{"compound": "Al2SeS", "system": "2D sheet", "method": "PET-OMAD-S (machine-learned potential)", "maximum zone-centre phonon frequency ω_max of the modelled cell [cm^-1]": 473.5}
{"compound": "Ti2ZrHfO8", "space_group": "I-4m2, #119", "method": "GGA-PBE", "maximum zone-centre phonon frequency ω_max of the modelled cell [cm^-1]": 883.9}
{"compound": "ZnTe", "method": "PET-MAD-S 1.6 (machine-learned potential)", "maximum zone-centre phonon frequency ω_max of the modelled cell [cm^-1]": 179.4}
{"compound": "WAg3", "space_group": "Fm-3m, #225", "method": "GGA-PBEsol", "maximum zone-centre phonon frequency ω_max of the modelled cell [cm^-1]": 173.4}
{"compound": "Cs2PbGeI2Br4", "space_group": "I4/mmm", "method": "PET-OMat-S (machine-learned potential)", "maximum zone-centre phonon frequency ω_max of the modelled cell [cm^-1]": 148.3}
{"compound": "ZrGeSi4N8", "space_group": "Pm, #6", "method": "GFN1-xTB (tight binding)", "maximum zone-centre phonon frequency ω_max of the modelled cell [cm^-1]": 977.6}
{"compound": "NaLi3F4", "space_group": "Pm-3m", "method": "GGA-PBEsol", "maximum zone-centre phonon frequency ω_max of the modelled cell [cm^-1]": 467.6, "mixing energy relative to LiF and NaF in the Fm-3m structure [meV per atom]": 71.34}
{"compound": "ZnMg3S4", "space_group": "P-43m, #215", "method": "GGA-PBE", "maximum zone-centre phonon frequency ω_max of the modelled cell [cm^-1]": 332.5, "mixing energy relative to ZnS and MgS in the F-43m structure [meV per atom]": 8.740}
{"compound": "CdZnBeTe3", "space_group": "Cc, #9", "method": "r2SCAN meta-GGA", "maximum zone-centre phonon frequency ω_max of the modelled cell [cm^-1]": 439.9, "mixing energy relative to BeZn2Te3 and BeCd2Te3 in the Imm2 structure [meV per atom]": 4.645}
{"compound": "Cu4I3Cl", "space_group": "P-43m, #215", "method": "GGA-PBEsol", "maximum zone-centre phonon frequency ω_max of the modelled cell [cm^-1]": 194.7, "mixing energy relative to CuI and CuCl in the F-43m structure [meV per atom]": 21.50}
{"compound": "Bi2Sb2SeTe2S3", "system": "2D sheet", "method": "PET-OMAD-S (machine-learned potential)", "maximum zone-centre phonon frequency ω_max of the modelled cell [cm^-1]": 247.0}
{"compound": "Cd2TeSe", "space_group": "P-4m2, #115", "method": "r2SCAN meta-GGA", "maximum zone-centre phonon frequency ω_max of the modelled cell [cm^-1]": 168.6, "mixing energy relative to CdTe and CdSe in the F-43m structure [meV per atom]": 15.03}
{"compound": "M'-TaLuO4", "method": "SevenNet-0 (machine-learned potential)", "remark": "doubtful: it relaxed to a cell whose proportions differ from the given one's by over 8%", "maximum zone-centre phonon frequency ω_max of the modelled cell [cm^-1]": 783.8}
{"compound": "Be2SeS", "space_group": "P-4m2, #115", "method": "GGA-PBE", "maximum zone-centre phonon frequency ω_max of the modelled cell [cm^-1]": 633.5, "mixing energy relative to BeSe and BeS in the F-43m structure [meV per atom]": 15.63}
{"compound": "InSe", "space_group": "Pnnm, #58", "method": "GGA-PBEsol", "maximum zone-centre phonon frequency ω_max of the modelled cell [cm^-1]": 223.0}
{"compound": "Sb2MnFeO6", "space_group": "R3, #146", "method": "PET-OMat-S (machine-learned potential)", "remark": "not the ground state", "maximum zone-centre phonon frequency ω_max of the modelled cell [cm^-1]": 606.3}
{"compound": "RuTiCaPbO6", "space_group": "I-4, #82", "method": "MACE-MPA-0 (machine-learned potential)", "maximum zone-centre phonon frequency ω_max of the modelled cell [cm^-1]": 717.8}
{"compound": "Zn2SeS", "space_group": "P-4m2, #115", "method": "rev-vdW-DF2", "maximum zone-centre phonon frequency ω_max of the modelled cell [cm^-1]": 292.7, "mixing energy relative to ZnS and ZnSe in the F-43m structure [meV per atom]": 11.80}
{"compound": "ZnMgSe2", "space_group": "P4/mmm, #123", "method": "PET-OMat-S (machine-learned potential)", "maximum zone-centre phonon frequency ω_max of the modelled cell [cm^-1]": 221.1, "mixing energy relative to MgSe and ZnSe in the Fm-3m structure [meV per atom]": 7.832}
{"compound": "SnGeC2", "space_group": "Cm", "method": "GGA-PBEsol", "maximum zone-centre phonon frequency ω_max of the modelled cell [cm^-1]": 714.7, "mixing energy relative to SnC and GeC in the P63mc structure [meV per atom]": 28.67}
{"compound": "Ti3HfS2O6", "space_group": "C2/m, #12", "method": "GGA-PBE", "maximum zone-centre phonon frequency ω_max of the modelled cell [cm^-1]": 700.8, "directional harmonic mean hole mass ⟨1/m_h*⟩⁻¹ [m_0]": 0.445}
{"compound": "ReCaSr2S6", "space_group": "I4/m, #87", "method": "PET-OMat-S (machine-learned potential)", "maximum zone-centre phonon frequency ω_max of the modelled cell [cm^-1]": 390.2}
{"compound": "Ba2CaNBi", "space_group": "P4/mmm, #123", "method": "PBE+D4", "maximum zone-centre phonon frequency ω_max of the modelled cell [cm^-1]": 186.5}
{"compound": "HfZrSn2O8", "space_group": "Pmm2", "method": "r2SCAN meta-GGA", "maximum zone-centre phonon frequency ω_max of the modelled cell [cm^-1]": 958.6, "mixing energy relative to HfSnO4 and ZrSnO4 in the Pmma structure [meV per atom]": 0.066}
{"compound": "AlN", "space_group": "F-43m, #216", "method": "MACE-MPA-0 (machine-learned potential)", "maximum zone-centre phonon frequency ω_max of the modelled cell [cm^-1]": 712.6}
{"compound": "GaAl3As4", "space_group": "P-43m, #215", "method": "PBEsol+D3(BJ)", "maximum zone-centre phonon frequency ω_max of the modelled cell [cm^-1]": 385.1, "mixing energy relative to GaAs and AlAs in the F-43m structure [meV per atom]": 2.702}
{"compound": "BiSbI6", "system": "2D sheet", "method": "PET-OMat-S (machine-learned potential)", "maximum zone-centre phonon frequency ω_max of the modelled cell [cm^-1]": 155.0}
{"compound": "CaPbZrHfO6", "space_group": "R3m", "method": "MACE-MPA-0 (machine-learned potential)", "maximum zone-centre phonon frequency ω_max of the modelled cell [cm^-1]": 784.4}
{"compound": "SnPbSe2", "space_group": "Pmm2, #25", "method": "r2SCAN meta-GGA", "maximum zone-centre phonon frequency ω_max of the modelled cell [cm^-1]": 136.1}
{"compound": "Al4As3P", "space_group": "P63mc, #186", "method": "GFN1-xTB (tight binding)", "maximum zone-centre phonon frequency ω_max of the modelled cell [cm^-1]": 399.8, "mixing energy relative to AlAs and AlP in the P63mc structure [meV per atom]": -20.64}
{"compound": "Zn2Pb6Se3Te5", "space_group": "Amm2, #38", "method": "GFN1-xTB (tight binding)", "maximum zone-centre phonon frequency ω_max of the modelled cell [cm^-1]": 172.1}
{"compound": "Ga2LaYO6", "space_group": "R32", "method": "GGA-PBE", "maximum zone-centre phonon frequency ω_max of the modelled cell [cm^-1]": 664.5}